Q: What does HSE give for O on As's site next to Si on Al's site in zinc-blende AlAs (F-43m) (in its lowest form at each charge) (remark: the pair may not be bound; not checked against measurements)?
A: The lowest principal value of the elastic dipole (positive if it expands the crystal) (charge +2, Fermi level at the valence band top) is -11.0 eV, the middle principal value of the elastic dipole (positive if it expands the crystal) (charge +2, Fermi level at the valence band top) is 0.2 eV and the highest principal value of the elastic dipole (positive if it expands the crystal) (charge +2, Fermi level at the valence band top) is 1.0 eV.

Task: estimate the HSE06 on r²SCAN geometries result for a Zn atom (bonded to 3 O; to 4 O without the defect; 1.73 Å from the defect) at an O vacancy (charge 0; the missing O was bonded to 1 In and 2 Zn; nearest metals Zn at 1.6 Å, Zn at 1.7 Å, In at 1.8 Å, Zn at 2.8 Å and In at 3.0 Å) in non-crystalline In–Ga–Zn oxide with [In]:[Ga]:[Zn] = 1:1:4 (remark: such values missed their lab check; a learned potential made the glass; the sign means little, as η is near 1).
Answer: quadrupole coupling C_Q of ⁶⁷Zn 9.8 MHz

Q: What does rev-vdW-DF2 give for N2H4 adsorbed on Mo(110) precovered with 1.1 C6H6 per nm² (1.75 nm² cell)?
A: The shortest bond from adsorbate N to surface Mo is 2.29 Å, the N-H bond length within the adsorbate is 1.03 Å and the N-N bond length within the adsorbate is 1.47 Å.

Q: What does r²SCAN molecular dynamics give for the recoil ejection of F from the surface of rearranged form of fluorinated β-Ga2O3(010), with terminal F and bridging F (F recoil of 6.078 eV, one trajectory, polar 25° from the outward normal, azimuth random among open directions, F outermost with 1 F-Ga bond to the surface, 1.37 nm² cell, 0 K)?
A: The gain in potential energy (at 8.54 fs) is 1.95 eV, the gain in potential energy (at 17.94 fs) is 3.62 eV, the gain in potential energy (at 35.38 fs) is 4.71 eV and the gain in potential energy (at 58.34 fs) is 5.21 eV.

Q: What does r²SCAN on HSE06 geometries give for Mo on Si's site in 3C-SiC (F-43m) (3C polytype, charge 0, spin 1, about Td symmetry, nucleus: Mo with 4 C at 2.03 Å, part of the defect and with the most spin)?
A: The net spin on the atom (in its Voronoi cell) is 1.519 electrons.

Task: estimate the r²SCAN+rVV10 result for a surface Ga atom (bonded to 3 As, and to Cl of the adsorbate; 0.6 Å below the adsorbate-free surface's top heavy atom) beside intact adsorbed Cl2 on pristine GaAs (110) facet (at a coverage of 0.74/nm²) (remark: at best metastable, as a reacted form is lower).
Answer: shortest bond length Ga-As 2.41 Å, longest bond length Ga-As 2.57 Å and bond length Ga-Cl (to the adsorbate) 2.35 Å

Task: estimate the harmonic transition-state theory on r²SCAN+rVV10//rev-vdW-DF2 result for the reaction Ti(N(CH3)2)3(Cp)* → Ti(cyclo[CCHCHCHCH])(N(CH3)2)3* + H* on Si-terminated C54-TiSi2(111) (remark: the same calculation in rev-vdW-DF2 missed its lab check on barriers).
Answer: log10 of the forward rate constant in s⁻¹ (200 °C) 2.2, log10 of the forward rate constant in s⁻¹ (300 °C) 4.0, log10 of the forward rate constant in s⁻¹ (400 °C) 5.3 and log10 of the reaction probability per collision from the gas (300 °C) -5.2

Task: estimate the harmonic transition-state theory on r²SCAN+rVV10//rev-vdW-DF2 result for the reaction HCOOH* → HCO* + OH* on Ru(0001) precovered with 1.3 dmpd per nm² (1.59 nm² cell, dmpd: 2,4-dimethylpentadienyl) (remark: the same calculation in rev-vdW-DF2 missed its lab check on clean surfaces' barriers).
Answer: log10 of the forward rate constant in s⁻¹ (200 °C) 10.7, log10 of the forward rate constant in s⁻¹ (300 °C) 11.0 and log10 of the forward rate constant in s⁻¹ (400 °C) 11.2

Task: estimate the r²SCAN on r²SCAN+rVV10 geometries result for γ-InSe (R3m) with Zn on 3.12% of the In sites (5.3×10²⁰ cm⁻³) (bulk layered crystal, periodic array of neutral dopants, site beside 3 Se and 1 In (in its layer's lower half, along z), at the undoped r2SCAN+rVV10 lattice, site symmetry 3m) (remark: not checked against measurements; another form is close in energy, and other methods may prefer it).
Answer: change from spin-orbit coupling in the Fermi level's depth in the band (undoped host with as many holes in rigid bands) 0.013 eV

Q: What does ωB97M-V/SMD//B3LYP-D4 give for the aqueous cleavage of the Ge-N bond of GeF3-NHGe(OH)3 (a cluster model of the oxidised surface of a nitride of Ge) by H3PO4 (3 further explicit waters, etchant at 1 mol/L, associative path) (remark: this method missed its lab check; in ωB97M-V/SMD it lies below a neighboring minimum, so is no barrier from that side)?
A: The Gibbs energy of the third transition state relative to the separated reactants (Ge-O forms, 25 °C) is -14.2 kJ/mol.

Task: estimate the ωB97M-V with measured sublimation enthalpies result for the reaction Ni(Me-amd)2(g) + 3/5 Si2H6(g) → Ni(s) + 6/5 [CH3][N]1[SiH]2[N]([CH3])[C]12[CH3](g) + 4/5 C2H6(g) + 8/5 CH2NH(g) (Me-amd: N,N'-dimethylacetamidinate) (remark: this method missed its lab check).
Answer: reaction enthalpy at 298 K 0.01 eV

Q: What does transition-state theory on RPBE//r²SCAN+rVV10 give for the ligand transfer F* + TiCl4 → Cl* + TiFCl3, which hands Cl to a top Al atom (originally bonded to 3 O and 3 F; already with 1 Cl in place of as many F) on fluorine-passivated α-Al2O3(0001) with 15.3 fluorine atoms per nm² (A = 1.37 nm² per surface cell) (remark: r2SCAN+rVV10 missed its lab check on barriers; a higher saddle may lie on the way; a surface atom is also pulled from its site; the products lie above the transition state)?
A: The log10 of the rate of crossing the barrier in s⁻¹ (from the gas at 1 Torr, per free site, 150 °C) is -13.7, the log10 of the rate of crossing the barrier in s⁻¹ (from the gas at 1 Torr, per free site, 250 °C) is -10.6 and the log10 of the rate of crossing the barrier in s⁻¹ (from the gas at 1 Torr, per free site, 350 °C) is -8.4.

Task: estimate the r²SCAN+rVV10 result for an m-ZrO2 (-111) slab in vacuum (P21/c, 6 cation layers) (bare, doped with 1 Nb for Zr and 1 N for O per 44 Å² cell, dopants in the middle layers) (remark: not checked against measurements).
Answer: solution energy (taking up monoclinic NbON and giving off monoclinic ZrO2) 0.553 eV per Nb and magnitude of the change on doping in the vacuum-level step 0.06 eV

Task: estimate the r²SCAN result for Ca diffusion in fcc Rh (bulk) (remark: this method missed its lab check).
Answer: activation energy including any defect formation 3.16 eV

Q: What does HSE06 on r²SCAN geometries give for a Ga atom (bonded to 5 O at 1.90 to 1.97 Å) in amorphous Ga-Zn oxide (Ga:Zn = 5:1) (defect-free, quenched sample 3) (remark: such values missed their lab check; a learned potential made the glass)?
A: The quadrupole coupling C_Q of ⁷¹Ga is 18.5 MHz.

Task: estimate the HSE06 + transition-state theory with r²SCAN prefactors result for an O vacancy binding two H atoms in amorphous In-Ga-Zn-O (In:Ga:Zn = 1:4:1) (averaged over sites) (remark: a learned potential made the glass; not checked against measurements).
Answer: log10 of the lowest-barrier hop's rate per second (charge 0, H moves among the metals, at 100 °C) 1.3